* bixbyite In2O3 [Ia-3], Mo on In's site next to interstitial O, charge +3, on the In site with 6 O at 2.13 to 2.23 Å: r2SCAN meta-GGA Bader charge of In (mean over 2 atoms 3.9 Å from the defect's centre) 1.94 e, Bader charge of O (one atom 4.0 Å from the defect's centre) -1.27 e
* zinc-blende InP [F-43m], P on In's site next to interstitial H, charge +1: r2SCAN meta-GGA Bader charge of In (mean over 3 atoms 5.2 Å from the defect's centre) 0.83 e
* cubic platinum dialuminide [Fm-3m], indium diffusion by exchange with a vacancy, replacing aluminum, with an aluminum-site vacancy as its partner: r2SCAN meta-GGA Bader charge of In (in the lowest state) 0.61 e, magnetic moment of In (in the lowest state) 0 μB, relaxation volume (in the lowest state) 2.6 Å³, shortest In-Pt distance (in the lowest state) 2.65 Å, shortest In-Al distance (in the lowest state) 2.98 Å